Computed values

r2SCAN gives iridium-193 Mössbauer spectra of PdIr2Ti [P4/mmm] a Mössbauer quadrupole splitting of iridium of 1.35 mm/s, a Vzz at the Ir nucleus of 8.50 ×10²¹ V/m² and an Ir quadrupolar asymmetry parameter ηQ of 0.44. r2SCAN gives the 197Au Mössbauer spectrum of Ag2AuSn4 [C2/m] a Mössbauer quadrupole splitting of gold of -0.23 mm/s, a Vzz at the Au nucleus of -1.95 ×10²¹ V/m² and an Au quadrupolar asymmetry parameter ηQ of 0.91. r2SCAN predicts that the 197Au Mössbauer spectrum of Ca4AuZn3 [Pmm2] has a Mössbauer quadrupole splitting of gold of 1.90 mm/s, a Vzz at the Au nucleus of 15.9 ×10²¹ V/m² and an Au quadrupolar asymmetry parameter ηQ of 0.89. r2SCAN gives gold-197 Mössbauer spectra of AlAuNiHf [P-3m1] a Mössbauer quadrupole splitting of gold of -0.47 mm/s, a Vzz at the Au nucleus of -4.47 ×10²¹ V/m² and an Au quadrupolar asymmetry parameter ηQ of 0.00. r2SCAN predicts that gold-197 Mössbauer spectra of AuSc2S [Cmcm] has a Mössbauer quadrupole splitting of gold of -3.35 mm/s, a Vzz at the Au nucleus of -30.7 ×10²¹ V/m² and an Au quadrupolar asymmetry parameter ηQ of 0.42. r2SCAN gives iridium-193 Mössbauer spectra of Ir3AcGe2 [P6/mmm] a Mössbauer quadrupole splitting of iridium of -1.36 mm/s, a Vzz at the Ir nucleus of -8.28 ×10²¹ V/m² and an Ir quadrupolar asymmetry parameter ηQ of 0.65. r2SCAN predicts that gold-197 Mössbauer spectra of SnGaAuZr [Pmmm] has a Mössbauer quadrupole splitting of gold of 1.66 mm/s, a Vzz at the Au nucleus of 15.6 ×10²¹ V/m² and an Au quadrupolar asymmetry parameter ηQ of 0.11. r2SCAN+rVV10 predicts that iridium-193 Mössbauer spectra of AuIrBaSb2 [P4/nmm] has a Mössbauer quadrupole splitting of iridium of -1.47 mm/s, a Vzz at the Ir nucleus of -9.52 ×10²¹ V/m² and an Ir quadrupolar asymmetry parameter ηQ of 0.00. r2SCAN gives the 197Au Mössbauer spectrum of Pt5AuZn2 [Pbam] a Mössbauer quadrupole splitting of gold of -1.34 mm/s, a Vzz at the Au nucleus of -12.6 ×10²¹ V/m² and an Au quadrupolar asymmetry parameter ηQ of 0.17. r2SCAN gives gold-197 Mössbauer spectra of Sn4AuBa [Cmcm] a Mössbauer quadrupole splitting of gold of -0.63 mm/s, a Vzz at the Au nucleus of -5.81 ×10²¹ V/m² and an Au quadrupolar asymmetry parameter ηQ of 0.33. r2SCAN+rVV10 predicts that gold-197 Mössbauer spectra of AuCsCl2 [P6_3/mmc] has a Mössbauer quadrupole splitting of gold of -4.36 mm/s, a Vzz at the Au nucleus of -41.1 ×10²¹ V/m² and an Au quadrupolar asymmetry parameter ηQ of 0.00. r2SCAN gives the 193Ir Mössbauer spectrum of MnIr4 [I4/m] a Mössbauer quadrupole splitting of iridium of 0.60 mm/s, a Vzz at the Ir nucleus of 3.75 ×10²¹ V/m² and an Ir quadrupolar asymmetry parameter ηQ of 0.53. r2SCAN+rVV10 predicts that gold-197 Mössbauer spectra of AuMnTe2 [R-3m] has a Mössbauer quadrupole splitting of gold of -4.35 mm/s, a Vzz at the Au nucleus of -41.0 ×10²¹ V/m² and an Au quadrupolar asymmetry parameter ηQ of 0.00. r2SCAN predicts that the 197Au Mössbauer spectrum of Mg3Au2Sn [P4/mmm] has a Mössbauer quadrupole splitting of gold of 0.28 mm/s, a Vzz at the Au nucleus of 2.59 ×10²¹ V/m² and an Au quadrupolar asymmetry parameter ηQ of 0.00. r2SCAN+rVV10 predicts that gold-197 Mössbauer spectra of AuLaBaTeSe2 [Cmcm] has a Mössbauer quadrupole splitting of gold of 0.65 mm/s, a Vzz at the Au nucleus of 5.61 ×10²¹ V/m² and an Au quadrupolar asymmetry parameter ηQ of 0.77. r2SCAN predicts that iridium-193 Mössbauer spectra of Au2IrBa8 [C2/m] has a Mössbauer quadrupole splitting of iridium of -0.39 mm/s, a Vzz at the Ir nucleus of -2.41 ×10²¹ V/m² and an Ir quadrupolar asymmetry parameter ηQ of 0.57. r2SCAN predicts that the 197Au Mössbauer spectrum of Ta4AuZnC2 [P-6m2] has a Mössbauer quadrupole splitting of gold of -4.40 mm/s, a Vzz at the Au nucleus of -41.5 ×10²¹ V/m² and an Au quadrupolar asymmetry parameter ηQ of 0.00. r2SCAN gives iridium-193 Mössbauer spectra of IrCsP4O12 [P2_1] a Mössbauer quadrupole splitting of iridium of -0.62 mm/s, a Vzz at the Ir nucleus of -4.03 ×10²¹ V/m² and an Ir quadrupolar asymmetry parameter ηQ of 0.17. r2SCAN+rVV10 gives iridium-193 Mössbauer spectra of IrCaNa2Cl8 [P2/m] a Mössbauer quadrupole splitting of iridium of -4.93 mm/s, a Vzz at the Ir nucleus of -31.6 ×10²¹ V/m² and an Ir quadrupolar asymmetry parameter ηQ of 0.26. r2SCAN+rVV10 gives the 197Au Mössbauer spectrum of Cs3Au2I7 [I4/mmm] a Mössbauer quadrupole splitting of gold of -0.21 mm/s. r2SCAN gives gold-197 Mössbauer spectra of Au3Pt2Sc3 [P-62m] a Mössbauer quadrupole splitting of gold of 3.23 mm/s, a Vzz at the Au nucleus of 30.4 ×10²¹ V/m² and an Au quadrupolar asymmetry parameter ηQ of 0.06. r2SCAN gives iridium-193 Mössbauer spectra of IrMg3 [P6_3/mmc] a Mössbauer quadrupole splitting of iridium of -0.53 mm/s, a Vzz at the Ir nucleus of -3.46 ×10²¹ V/m² and an Ir quadrupolar asymmetry parameter ηQ of 0.00. r2SCAN predicts that iridium-193 Mössbauer spectra of Cu3IrCa2 [R-3m] has a Mössbauer quadrupole splitting of iridium of -4.74 mm/s, a Vzz at the Ir nucleus of -30.7 ×10²¹ V/m² and an Ir quadrupolar asymmetry parameter ηQ of 0.00. r2SCAN gives gold-197 Mössbauer spectra of AuPd9Cr2 [P4/mmm] a Mössbauer quadrupole splitting of gold of 0.24 mm/s, a Vzz at the Au nucleus of 2.30 ×10²¹ V/m² and an Au quadrupolar asymmetry parameter ηQ of 0.00. r2SCAN predicts that iridium-193 Mössbauer spectra of Zn3IrCa2Ge4 [P-4m2] has a Mössbauer quadrupole splitting of iridium of -1.55 mm/s, a Vzz at the Ir nucleus of -10.0 ×10²¹ V/m² and an Ir quadrupolar asymmetry parameter ηQ of 0.00. r2SCAN gives the 197Au Mössbauer spectrum of Gd2AuGe [Amm2] a Mössbauer quadrupole splitting of gold of 2.31 mm/s, a Vzz at the Au nucleus of 20.4 ×10²¹ V/m² and an Au quadrupolar asymmetry parameter ηQ of 0.66. r2SCAN gives iridium-193 Mössbauer spectra of Ga2IrCa2 [C2/c] a Mössbauer quadrupole splitting of iridium of -1.84 mm/s, a Vzz at the Ir nucleus of -10.9 ×10²¹ V/m² and an Ir quadrupolar asymmetry parameter ηQ of 0.76. r2SCAN gives iridium-193 Mössbauer spectra of IrAcSbO [P4/nmm] a Mössbauer quadrupole splitting of iridium of 0.12 mm/s, a Vzz at the Ir nucleus of 0.81 ×10²¹ V/m² and an Ir quadrupolar asymmetry parameter ηQ of 0.00. r2SCAN gives iridium-193 Mössbauer spectra of IrVTaTi [Pmmm] a Mössbauer quadrupole splitting of iridium of 4.73 mm/s, a Vzz at the Ir nucleus of 29.9 ×10²¹ V/m² and an Ir quadrupolar asymmetry parameter ηQ of 0.41. r2SCAN gives gold-197 Mössbauer spectra of AuPtZr [I4mm] a Mössbauer quadrupole splitting of gold of -1.61 mm/s, a Vzz at the Au nucleus of -15.2 ×10²¹ V/m² and an Au quadrupolar asymmetry parameter ηQ of 0.00. r2SCAN+rVV10 gives the 197Au Mössbauer spectrum of AuInI4 [I-4] a Mössbauer quadrupole splitting of gold of 0.05 mm/s, a Vzz at the Au nucleus of 0.48 ×10²¹ V/m² and an Au quadrupolar asymmetry parameter ηQ of 0.00. r2SCAN predicts that the 193Ir Mössbauer spectrum of Ni14IrZn [Amm2] has a Mössbauer quadrupole splitting of iridium of 0.45 mm/s, a Vzz at the Ir nucleus of 2.52 ×10²¹ V/m² and an Ir quadrupolar asymmetry parameter ηQ of 1.